Calculations on Sn diffusion via vacancies in CuAl2 (I4/mcm, no. 140) (Al-substitutional, in a pair with V_Al, rich limits at Δμi = 0 or zero vacancy formation energy, whichever is reached first, without other compounds) with PBEsol on r2SCAN geometries (remark: the same calculation in r2SCAN missed its lab check; an upper bound; diffusion in real samples may be far faster) yield a Q with thermal equilibrium vacancies (Cu-rich limit) of 1.74 eV and a Q with thermal equilibrium vacancies (Al-rich limit) of 2.00 eV.

With RPBE on r2SCAN geometries, we obtain for Ni diffusion via vacancies in TiB2 (P6/mmm, no. 191) (Ti-substitutional, in a pair with V_Ti, rich limits at Δμi = 0 or zero vacancy formation energy, whichever is reached first, without other compounds) (remark: the same calculation in r2SCAN missed its lab check; may not be converged with the cell's size; an upper bound; diffusion in real samples may be far faster) a Q with thermal equilibrium vacancies (Ti-rich limit) of 9.38 eV and a Q with thermal equilibrium vacancies (B-rich limit) of 6.27 eV.

Calculations on Pt diffusion via vacancies in WSi2 (I4/mmm, no. 139) (Si-substitutional, in a pair with V_Si, rich limits at Δμi = 0 or zero vacancy formation energy, whichever is reached first, without other compounds) with optB86b-vdW on r2SCAN geometries (remark: the same calculation in r2SCAN missed its lab check; may not be converged with the cell's size; diffusion in real samples may be far faster) yield a Q with thermal equilibrium vacancies (W-rich limit) of 2.08 eV and a Q with thermal equilibrium vacancies (Si-rich limit) of 2.54 eV.

Calculations on Ni migration by the vacancy mechanism in TiSi2 (Fddd) (on Ti's site, paired with a vacancy of Ti, axes a < b < c, rich limits set by the pure elements or spontaneous vacancies, ignoring other compounds) with PBEsol on r2SCAN geometries (remark: the same calculation in r2SCAN missed its lab check; an upper bound; may be too low, as another hop didn't converge; diffusion in real samples may be far faster) yield a Q with thermal equilibrium vacancies (Ti-rich limit) of 7.82 eV and a Q with thermal equilibrium vacancies (Si-rich limit) of 5.81 eV.

With RPBE on r2SCAN geometries, we obtain for Mg diffusion via vacancies in TiAl3 (I4/mmm, no. 139) (Al-substitutional, in a pair with V_Al, rich limits at Δμi = 0 or zero vacancy formation energy, whichever is reached first, without other compounds) (remark: the same calculation in r2SCAN missed its lab check; an upper bound; diffusion in real samples may be far faster) a Q with thermal equilibrium vacancies (Ti-rich limit) of 2.57 eV and a Q with thermal equilibrium vacancies (Al-rich limit) of 3.09 eV.

With r²SCAN, we obtain for Cu diffusion via vacancies in VN (P-6m2, no. 187) (at a V lattice site with a paired V vacancy, rich limits bounded by the pure elements or by spontaneously forming vacancies, no competing compounds included) (remark: this method missed its lab check; a structure wasn't relaxed in its final electronic state; diffusion in real samples may be far faster) a Q with thermal equilibrium vacancies (V-rich limit) of 6.58 eV and a Q with thermal equilibrium vacancies (N-rich limit) of 3.87 eV.

Calculations on Co diffusion via vacancies in Ti2AlN (P63/mmc, no. 194) (on the Al sublattice, in a pair with one Al vacancy) with PBEsol on r2SCAN geometries (remark: the same calculation in r2SCAN missed its lab check; diffusion in real samples may be far faster) yield an activation energy for diffusion including the vacancy formation energy relative to bulk aluminum of 4.05 eV.

Calculations on Cu migration by the vacancy mechanism in RuAl (Pm-3m) (on Al's site, paired with a vacancy of Al, rich limits set by the pure elements or spontaneous vacancies, ignoring other compounds) with optB86b-vdW on r2SCAN geometries (remark: the same calculation in r2SCAN missed its lab check; a structure wasn't relaxed in its final electronic state; an upper bound; the vacancy wasn't relaxed in its final electronic state; diffusion in real samples may be far faster) yield a Q with thermal equilibrium vacancies (Ru-rich limit) of 5.33 eV and a Q with thermal equilibrium vacancies (Al-rich limit) of 6.59 eV.

Calculations on In diffusion via vacancies in NiSi (Pnma, no. 62) (Si-site species + V_Si pair, cell setting b < a < c, chemical-potential range cut off by elemental precipitation or spontaneous vacancies, stability against other compounds not imposed) with optB86b-vdW on r2SCAN geometries (remark: the same calculation in r2SCAN missed its lab check; an upper bound; diffusion in real samples may be far faster) yield a Q with thermal equilibrium vacancies (Ni-rich limit) of 2.08 eV and a Q with thermal equilibrium vacancies (Si-rich limit) of 3.06 eV.

With PBEsol on r2SCAN geometries, we obtain for Ti migration by the vacancy mechanism in Ti2CN (I41/amd) (an ordered alloy, self-diffusion) (remark: the same calculation in r2SCAN missed its lab check; diffusion in real samples may be far faster) an activation energy for diffusion including the vacancy formation energy relative to bulk titanium of 10.70 eV.

With PBEsol on r2SCAN geometries, we obtain for Au diffusion via vacancies in TiC (Fm-3m, no. 225) (C-substitutional, in a pair with V_C, rich limits at Δμi = 0 or zero vacancy formation energy, whichever is reached first, without other compounds) (remark: the same calculation in r2SCAN missed its lab check; diffusion in real samples may be far faster) a Q with thermal equilibrium vacancies (Ti-rich limit) of 2.92 eV and a Q with thermal equilibrium vacancies (C-rich limit) of 3.59 eV.

Calculations on Au diffusion via vacancies in MoSi2 (I4/mmm, no. 139) (Si-substitutional, in a pair with V_Si, rich limits at Δμi = 0 or zero vacancy formation energy, whichever is reached first, without other compounds) with optB86b-vdW on r2SCAN geometries (remark: the same calculation in r2SCAN missed its lab check; may not be converged with the cell's size; diffusion in real samples may be far faster) yield a Q with thermal equilibrium vacancies (Mo-rich limit) of 2.40 eV and a Q with thermal equilibrium vacancies (Si-rich limit) of 3.09 eV.